formula & symmetry & case & observed & functional & remark & result \\
\hline
H adatom on free-standing monolayer MoSi2N4 & - & - & - & rev-vdW-DF2 & such values missed their lab check & charge-state transition level (+/-) referenced to the VBM 0.92 eV; charge-state transition level (+/-) under the CBM 0.85 eV; ε(+1/-1) − E_vac -4.66 eV \\
rhombohedral GeTe & - & boron interstitial defect (B_i) & - & G0W0@r2SCAN + r2SCAN+rVV10 relaxation energies & a lower state may be missing; spin-orbit coupling matters here, and is left out; a charge may not be stable; not converged with the cell's size; not checked against measurements & charge-state transition level (2-/3-) referenced to the VBM 0.45 eV \\
an adatom of Pt on free-standing monolayer 2H-WSe2 & - & - & - & r2SCAN+rVV10+SOC & such values missed their lab check & charge-state transition level (+/0) referenced to the VBM -0.86 eV; charge-state transition level (+/0) under the CBM 2.27 eV; ε(+1/0) − E_vac -5.95 eV; charge-state transition level (0/-) referenced to the VBM 1.58 eV; charge-state transition level (0/-) under the CBM -0.17 eV; ε(0/-1) − E_vac -3.50 eV \\
alpha-Al2O3 & R-3c & interstitial Si & - & r2SCAN with HSE06 band edges & a lower state may be missing; a charge may not be stable; an unsure finite-size correction; the host's gap may be too narrow & charge-state transition level (2-/4-) referenced to the VBM 8.03 eV; charge-state transition level (2-/4-) under the CBM 0.08 eV \\
BN & F-43m & interstitial B, in its lowest form at each charge & - & DD-r2SCAN & not checked against measurements & charge-state transition level (+/0) referenced to the VBM 4.19 eV; pressure dependence of the (+1/0) level above EV, d(ET − EV)/dP 9 meV/GPa; pressure derivative of the (+1/0) level depth below the conduction-band minimum -5 meV/GPa \\
wurtzite InN & P6_3mc, hexagonal & tungsten interstitial defect (W_i) & - & r2SCAN with HSE06 band edges + a hydrogenic model with r2SCAN's band mass & an unsure finite-size correction; a lower state may be missing; spin-orbit coupling matters here, and is left out; less sure for a partly filled d or f shell; this method missed its lab check & charge-state transition level (+/0) referenced to the VBM 0.67 eV; charge-state transition level (+/0) under the CBM 0.01 eV \\
free-standing GaSe monolayer with Se at the Ga site & - & - & - & dielectric-dependent range-separated hybrid r2SCAN & such values missed their lab check & charge-state transition level (-/2-) referenced to the VBM 3.26 eV; charge-state transition level (-/2-) under the CBM 0.48 eV; ε(-1/-2) − E_vac -3.54 eV \\
YAl3N4 & Cm & Fe on Al's site, an ordered alloy, on the 2a site with 4 N neighbours at a mean 1.96 Å & - & HSE06 & less sure for a partly filled d or f shell; a charge may not be stable; the host's gap may be too narrow; this method missed its lab check & charge-state transition level (2+/+) referenced to the VBM 0.16 eV; charge-state transition level (2+/+) under the CBM 3.58 eV; charge-state transition level (+/0) referenced to the VBM 0.28 eV; charge-state transition level (+/0) under the CBM 3.46 eV \\
gallium atom replacing tungsten in a free-standing 2H-WS2 monolayer & - & - & - & rev-vdW-DF2 & such values missed their lab check & charge-state transition level (-/2-) referenced to the VBM 1.97 eV; charge-state transition level (-/2-) under the CBM -0.11 eV; ε(-1/-2) − E_vac -3.96 eV \\
ZrO2 & P42/nmc & Sc on Zr's site & - & r2SCAN with HSE06 band edges & less sure for a partly filled d or f shell; the host's gap may be too narrow; this method missed its lab check & charge-state transition level (+/-) referenced to the VBM 1.38 eV; charge-state transition level (+/-) under the CBM 4.33 eV \\
rhombohedral Bi2Te3 & - & chromium interstitial defect (Cr_i) & - & r2SCAN+rVV10 with HSE06 band edges & a lower state may be missing; spin-orbit coupling matters here, and is left out; less sure for a partly filled d or f shell; this method missed its lab check & charge-state transition level (2+/+) referenced to the VBM 0.43 eV; charge-state transition level (2+/+) under the CBM 0.41 eV \\
monoclinic HfO2 & P21/c & Sr on Hf's site, net spin 2 μB at charge +2 and 1 μB at charge +1, in a metastable form at charge +2 & - & HISS & the host itself traps this carrier about as well; this method missed its lab check & charge-state transition level (2+/+) referenced to the VBM 0.77 eV; charge-state transition level (2+/+) under the CBM 5.81 eV \\
beta-Si3N4 & P6_3/m, hexagonal & substitutional chromium on the silicon site (CrSi), M_tot = 1 μ_B at q = +1, M_tot = 2 μ_B at q = 0 & - & r2SCAN & this method missed its lab check & charge-state transition level (+/0) referenced to the VBM 0.36 eV; charge-state transition level (+/0) under the CBM 4.63 eV \\
extra Na atom in OSG (SiCOH) with a CH3:Si ratio of 1:3 & - & averaged over the lowest-energy site in each cell & - & DD-PBE0 on r2SCAN geometries & not checked against measurements; the glass is a bond-switching model & charge-state transition level (+/0) referenced to the VBM 8.16 eV \\
zinc-blende SiC & - & substitutional chromium on the carbon site (CrC) & - & HSE06 & less sure for a partly filled d or f shell; a charge may not be stable; this method missed its lab check & charge-state transition level (3+/2+) referenced to the VBM 0.26 eV; charge-state transition level (3+/2+) under the CBM 1.96 eV \\
diamond cubic Si & Fd-3m, cubic & substitutional selenium impurity (SeSi), M_tot = 1 μ_B at q = +1, M_tot = 0 μ_B at q = 0 & Si (Fd-3m): defect level below the conduction band = 300 meV (for Se, donor, thermal ionisation energy), defect level below the conduction band = 306.63 meV (for Se, neutral substitutional donor, ground state 1s(A1), photothermal ionisation spectroscopy) & DD-r2SCAN & - & charge-state transition level (+/0) referenced to the VBM 0.86 eV; charge-state transition level (+/0) under the CBM 0.29 eV \\
alpha-TeO2 & P4_12_12, tetragonal & substitutional fluorine on the oxygen site (FO) & - & HSE06 & the host's gap may be too narrow; this method missed its lab check & charge-state transition level (+/-) referenced to the VBM 2.82 eV; charge-state transition level (+/-) under the CBM 1.39 eV \\
interstitial O in amorphous In-Ga oxide (In:Ga = 3:1) & - & at a site where it rests at charge 0 as a peroxide ion, with O bonded to In at 2.12 Å, In at 2.24 Å, and O bonded to In at 2.20 Å, In at 2.28 Å & - & HSE06 & a learned potential made the glass; not checked against measurements, and a related check on crystals missed; one site in one model & charge-state transition level (0/2-) referenced to the VBM 1.77 eV \\
single interstitial Ru atom in a-Ta2O5 & - & averaged over the lowest-energy site in each cell & - & HSE06 on r2SCAN geometries & not checked against measurements; a learned potential made the glass & charge-state transition level (4+/3+) referenced to the VBM 1.97 eV; charge-state transition level (3+/2+) referenced to the VBM 2.68 eV; charge-state transition level (2+/+) referenced to the VBM 3.38 eV; charge-state transition level (+/0) referenced to the VBM 3.43 eV \\
beta-Ga2O3 & - & substitutional iron on the gallium site (FeGa), Wyckoff position 4i, 6-fold coordinated by O, average bond length 2.00 Å & - & HSE06 & less sure for a partly filled d or f shell; a charge may not be stable; the carriers may be the host's own; the host's gap may be too narrow; this method missed its lab check & charge-state transition level (2+/+) referenced to the VBM 0.25 eV; charge-state transition level (2+/+) under the CBM 3.97 eV \\
antimonselite (Sb2Se3) & - & substitutional germanium on the antimony site (GeSb), substitutional on Wyckoff letter c (multiplicity 4), selenium coordination number 6, mean neighbour distance 2.95 Å & - & DD-RSH-CAM & this method missed its lab check & charge-state transition level (3+/-) referenced to the VBM 0.45 eV; charge-state transition level (3+/-) under the CBM 0.95 eV \\
hexagonal La2O3 & P-3m1, trigonal & substitutional manganese on the lanthanum site (MnLa), M_tot = 2 μ_B at q = +2, M_tot = 3 μ_B at q = +1 & - & DD-r2SCAN & one charge is never the lowest (negative U) & charge-state transition level (2+/+) referenced to the VBM 1.73 eV; charge-state transition level (2+/+) under the CBM 4.31 eV \\
zinc-blende ZnSe & F-43m, cubic & copper interstitial defect (Cu_i) & - & r2SCAN with HSE06 band edges + a hydrogenic model with r2SCAN's band mass & a lower state may be missing; less sure for a partly filled d or f shell; the host's gap may be too narrow & charge-state transition level (+/0) referenced to the VBM 2.40 eV; charge-state transition level (+/0) under the CBM 0.02 eV \\
ferroelectric LiTaO3 & R3c & As on Li's site & - & r2SCAN with HSE06 band edges & the host's gap is unsure & charge-state transition level (4+/2+) referenced to the VBM 2.92 eV; charge-state transition level (4+/2+) under the CBM 2.51 eV \\
α-As2Te3 & C2/m, monoclinic & substitutional silicon on the tellurium site (SiTe), Wyckoff position 4i, 3-fold coordinated by As, average bond length 2.82 Å & - & r2SCAN+rVV10 with HSE06 band edges & a lower state may be missing; spin-orbit coupling matters here, and is left out; this method missed its lab check & charge-state transition level (0/2-) referenced to the VBM 0.22 eV; charge-state transition level (0/2-) under the CBM 0.54 eV \\
ordered In0.125Al0.875N & Cm, monoclinic & substitutional boron on the nitrogen site (BN), chemically ordered alloy, 2a site, 4 Al neighbors, mean bond length 1.94 Å & - & r2SCAN with HSE06 band edges & an unsure finite-size correction; the host's gap may be too narrow & charge-state transition level (4+/+) referenced to the VBM 1.29 eV; charge-state transition level (4+/+) under the CBM 3.24 eV \\
Mg on Mo's site in free-standing monolayer 2H-MoS2 & - & - & - & r2SCAN+rVV10+SOC & such values missed their lab check & charge-state transition level (-/2-) referenced to the VBM 1.92 eV; charge-state transition level (-/2-) under the CBM -0.19 eV; ε(-1/-2) − E_vac -4.21 eV \\
free-standing puckered SnS ML with O at one S site & - & - & - & HSE06 & one charge is never the lowest in HSE06 (negative U); an unsure charge correction; such values missed their lab check & charge-state transition level (2+/+) referenced to the VBM 0.19 eV; charge-state transition level (2+/+) under the CBM 2.04 eV; ε(+2/+1) − E_vac -5.02 eV \\
bixbyite Dy2O3 & - & substitutional fluorine on the oxygen site (FO) & - & HSE06 & the host's gap may be too narrow; this method missed its lab check; 4f levels left out & charge-state transition level (+/0) referenced to the VBM 5.00 eV; charge-state transition level (+/0) under the CBM 0.47 eV \\
InGaZnO4 & P2/m & Al on Ga's site next to a vacancy of O, with its cations ordered, on the O site with 2 Ga + 2 Zn neighbours at a mean 1.99 Å, net spin 1 μB at charge +1 and 0 μB at charge 0, in a metastable form at charge +1 & - & HISS & one charge is never the lowest (negative U); the pair isn't bound at some charges; this method missed its lab check & charge-state transition level (+/0) referenced to the VBM 2.87 eV; charge-state transition level (+/0) under the CBM 1.17 eV \\
HfZrO4 & Pc & C on O's site next to Si on Hf's site, an ordered alloy, in its lowest form at each charge & - & DD-r2SCAN & its two charges lie on unlike sites or axes; not checked against measurements & charge-state transition level (2+/+) referenced to the VBM 3.63 eV; pressure dependence of the (+2/+1) level above EV, d(ET − EV)/dP 39 meV/GPa; pressure derivative of the (+2/+1) level depth below the conduction-band minimum -26 meV/GPa \\
zinc-blende GaP & - & phosphorus-on-gallium antisite defect (PGa), global-minimum configuration found for each charge state & - & r2SCAN & not checked against measurements & charge-state transition level (+/0) referenced to the VBM 1.00 eV; pressure dependence of the (+1/0) level above EV, d(ET − EV)/dP -9 meV/GPa; pressure derivative of the (+1/0) level depth below the conduction-band minimum -10 meV/GPa \\